DFT results

DFT (r2SCAN) predicts that Fe1 Ga1 Ni6 [P4/mmm] (remark: metallic, and in good metals electrons carry most of the heat) has a Pugh's ratio B/G of 2.07, a longitudinal wave velocity of 6.13 km/s, a v_t of 3.32 km/s, an average speed of sound of 3.71 km/s, a Debye temperature of 497 K and a minimum lattice thermal conductivity of 1.4 W/(m·K).
r²SCAN+U+rVV10 shifted to the HSE06 gap predicts that Cl8 Cu1 Mn2 Pb1 [Cmmm] has a refractive index n (λ → ∞) of 2.04, an ε_∞ of 4.16, a refractive index n (λ = 589 nm) of 2.28, a long-wavelength Δn of 0.283, a Δn at 589 nm of 0.637 and a direct absorption onset at α = 1 μm⁻¹ of 1.67 eV.
DFT (r2SCAN) predicts that Na2 O12 Sr1 V4 [P4/nbm] has an energy above the convex hull of 0.0 meV atom⁻¹, a cohesive energy per atom of 5.65 eV per atom and a mass per unit volume of 3.17 g/cc.
DFT (r2SCAN) predicts that Ca3 Mg7 Zn4 [C2/m] has a shortest Mg–Zn bond length of 2.79 angstrom and a shortest Ca–Zn bond length of 3.15 angstrom.
DFT (r2SCAN) gives B1 Mg2 Pd6 [P4/mmm] an avg. Bader charge (Mg) of 1.62 e, an avg. Bader charge (Pd) of -0.58 e and an avg. Bader charge (B) of 0.24 e.
DFT (r2SCAN) gives Co2 Te2 Y7 [Imm2] a Fermi-level density of states g(E_F) in the presence of SOC of 0.49 per eV per atom.
DFT (r2SCAN) gives As2 O7 Pd2 [C2/m] an energy above the convex hull of 105 meV atom⁻¹, a cohesive energy per atom of 3.97 eV per atom and a mass per unit volume of 5.06 g/cc.
DFT (r2SCAN) predicts that Ca3 O6 Ru1 [P21/c] has a ρλ figure of merit along the worst transport axis of 89.1 ×10⁻¹⁶ Ω m² and a current spin polarisation P of 100 %.
DFT (r2SCAN) gives Zn3Ga2Al3 [Cmcm] a volume of 16.8 Å3/atom.
r²SCAN+rVV10 gives At2 Cl3 Rb6 [C2/m] a volume of 45.9 Å3/atom.
DFT (r2SCAN) gives Co2 Cu1 Ga3 [P4/mmm] a spectral reflectance R(λ) at 450 nm of 42 %, a spectral reflectance R(λ) at 550 nm of 49 %, a spectral reflectance R(λ) at 633 nm of 50 % and a spectral reflectance R(λ) at 650 nm of 51 %.
r²SCAN+U predicts that Co1 O6 Pt1 Sn1 [P42nm] has a 3d orbital population per Co atom (occupied states) of 6.8, a centroid of the occupied Co 3d PDOS (E_F = 0) of -4.91 eV, a 5d orbital population per Pt atom (occupied states) of 7.3, a centroid of the occupied Pt 5d PDOS (E_F = 0) of -4.39 eV, a 5s orbital population per Sn atom (occupied states) of 0.6 and a centroid of the occupied Sn 5s PDOS (E_F = 0) of -6.96 eV.
r²SCAN shifted to the HSE06 gap predicts that Cd2OS [Pnma] has a calculated absorption onset relative to the band gap of 0.28 eV, a direct absorption onset at α = 10 μm⁻¹ of 2.95 eV, a direct optical absorption coefficient α at λ = 589 nm of 5.6 per μm and an ideal PCE at 0.5 μm absorber thickness (direct transitions only) of 24.2 %.
DFT (r2SCAN) gives Ge1 Sc1 Zr1 [P4/nmm] a mean Bader basin volume V_Bader of Sc of 12.7 Å3, a mean Bader basin volume V_Bader of Zr of 18.7 Å3 and a mean Bader basin volume V_Bader of Ge of 31.2 Å3.
r²SCAN shifted to the HSE06 gap gives Cu3 F12 K2 Li1 [C2] a direct absorption onset at α = 1 μm⁻¹ of 3.07 eV, a calculated absorption onset relative to the band gap of 0.05 eV, a direct absorption onset at α = 10 μm⁻¹ of 3.08 eV, a direct optical absorption coefficient α at λ = 589 nm of 0.00 per μm and an ideal PCE at 0.5 μm absorber thickness (direct transitions only) of 3.8 %.
r²SCAN+rVV10 predicts that K2 Np1 S6 Y2 [C2/m] has an energy above the convex hull of 15 meV atom⁻¹, a cohesive energy per atom of 5.18 eV per atom, a mass per unit volume of 3.72 g/cc and a spin-orbit-corrected formation energy per atom of -2.092 eV per atom.
r²SCAN+rVV10 gives NaBiSn2Br8 [P2/m] a hole effective mass at 7° from [10−1] of 0.44 m₀, a m_h* along b of 0.69 m₀ and a hole effective mass at 10° from [101] of 2.0 m₀.
DFT (r2SCAN) gives La1 Mg1 Pt1 [P-62m] an interband ε_2 at 0.5 eV of 81, an interband ε_2 at 0.75 eV of 45, an interband ε_2 at 1 eV of 37, an interband ε_2 at 1.25 eV of 28, an interband ε_2 at 1.5 eV of 17 and an interband ε_2 at 2 eV of 16.
DFT (r2SCAN) gives Ge2 N1 Sr2 Tc2 [C2/m] a ratio of absorption cross-section to particle volume for a small sphere suspended in water at wavelengths of 400 to 700 nm of 14 μm²/μm³ and a ratio of absorption cross-section to particle volume for a small sphere suspended in water at wavelengths of 700 to 1350 nm of 6.9 μm²/μm³.
DFT (r2SCAN) gives Ag1 Pd4 Sc1 [C2/m] a 46 component of the elastic stiffness tensor in Voigt notation of 0.2 GPa.
r²SCAN+U gives Mn1 O6 Te1 Zn2 [C2/c] an electron mass 3° off the [10−1] direction of 0.29 m₀, a m_e*[010] of 0.32 m₀ and an electron mass 28° off the [101] direction of 0.33 m₀.
r²SCAN+U+rVV10 gives Br7 Cs2 Mn2 Rb1 [I4/mmm] an avg. Bader charge (Cs) of 0.85 e, an avg. Bader charge (Rb) of 0.87 e, an avg. Bader charge (Mn) of 1.36 e and an avg. Bader charge (Br) of -0.76 e.
DFT (r2SCAN) predicts that NbRhPdPt [I-4m2] has a mean Bader basin volume V_Bader of Nb of 12.2 Å3, a mean Bader basin volume V_Bader of Rh of 15.5 Å3, a mean Bader basin volume V_Bader of Pd of 15.1 Å3 and a mean Bader basin volume V_Bader of Pt of 17.9 Å3.
DFT (r2SCAN) predicts that LaScPt2Zn2 [P-3m1] has a Re ε_r at 633 nm wavelength of -6.4 and an ε_2 at 633 nm of 13.
r²SCAN shifted to the HSE06 gap gives Ge1 H3 O8 Y3 [P21/m] a direct absorption onset at α = 1 μm⁻¹ of 6.30 eV, a calculated absorption onset relative to the band gap of 0.20 eV, a direct absorption onset at α = 10 μm⁻¹ of 6.97 eV, a direct optical absorption coefficient α at λ = 589 nm of 0.00 per μm and an ideal PCE at 0.5 μm absorber thickness (direct transitions only) of 0.0 %.
r²SCAN+rVV10 predicts that C6H14N4O6 [P21/c] has a 2p orbital population per N atom (occupied states) of 3.9 and a barycentre of the filled part of the N 2p band referenced to the valence band edge E_v of -4.76 eV.
DFT (r2SCAN) predicts that Co2 Ir1 Pa1 [P4/mmm] has a density of states at the Fermi energy of 0.53 per eV per atom.
DFT (r2SCAN) gives Ca1 La1 Zn4 [Immm] a Ca-site V_zz of -1.28 ×10²¹ V/m², an EFG asymmetry parameter η at the Ca site of 0.83, a modulus of the calcium nuclear quadrupole coupling e²Qq/h of 1.26 MHz, a highest nuclear quadrupole resonance frequency of calcium of 0.250 MHz, a La-site V_zz of 7.39 ×10²¹ V/m² and an EFG asymmetry parameter η at the La site of 0.25.
r²SCAN+rVV10 gives KNaTl2I4 [P2/m] a calculated direct band gap of 3.16 eV and a calculated band gap in the presence of spin-orbit coupling of 2.78 eV.
DFT (r2SCAN) predicts that Al1 Ba1 Ir1 O6 [P312] (remark: elastically unstable) has a mass per unit volume of 5.85 g/cc.
DFT (r2SCAN) gives Au1 La2 N1 [Cmcm] a shortest La–N bond length of 2.57 angstrom and a distance between nearest gold atoms of 3.04 angstrom.
r²SCAN+rVV10 predicts that Cl6 K1 Li1 Pt1 [P312] has a CBM effective mass of 6.10 m₀.